Crystal; Space group; System; Method; Remark; Result
Ag3TaSe4; P-43m; -; PET-MAD-S 1.6+D3(BJ) (machine-learned potential); -; K_0 21 GPa
LaRbSe2; R-3m; -; GGA-PBEsol; -; "frequency of the lowest Γ-point optical mode (negative values denote imaginary frequencies) 66.45 1/cm; lattice thermal conductivity at room temperature, averaged over x, y and z 2.465 W/(m·K); κ_L (⊥ c, 300 K) 2.953 W/(m·K); lattice contribution to the c-axis thermal conductivity at room temperature 1.490 W/(m·K); direction-averaged lattice contribution to the thermal conductivity at room temperature with every element isotopically pure 2.492 W/(m·K)"
MgCdO2; R3m; -; GGA-PBEsol; -; mean atomic volume 14.0 Å³/atom
ordered Ba3Al0.5Ga0.5O5; I-42m; -; vdW-DF3-opt2; -; mean atomic volume 17.1 Å³/atom
WNbTaSi6; P2; -; r²SCAN; -; ΔE_f -0.41 eV per atom
SnCaAu2S3Te; Cm; -; PET-MAD-S 1.6 (machine-learned potential); -; ΔE_f -0.64 eV per atom
ordered In0.4Al0.6As0.4Sb0.6; R3m; -1.5% equibiaxial strain in (0001); GW (G0W0 from r²SCAN); -; theoretical energy band gap 1.21 eV
ThCdNa2Te4; P2/m; -; GGA-PBEsol; doubtful; "mean clamped-ion dielectric constant 8.672; directionally averaged long-wavelength refractive index 2.945"
NiPtCo2Cu2; P4/mmm; -; r²SCAN; -; "density of electronic states g(E) within roughly 0.2 eV on either side of the Fermi level 0.699 states/eV per atom; near-E_F spin polarization -53.72 %; largest atomic spin magnetic moment 2.049 μ_B"
Ni2FeTa; I4/mmm; -; EAM (force field); -; mean atomic volume 12.0 Å³/atom
ordered Cs0.75Li0.25Br; Pm-3m; -; GGA-PBEsol; doubtful; harmonic mean of the directional hole effective masses 1.357 m_e
MoScN3; Pmc2_1; -; GGA-PBEsol; without LO-TO splitting; maximum zone-center phonon frequency (no LO-TO splitting) 891 1/cm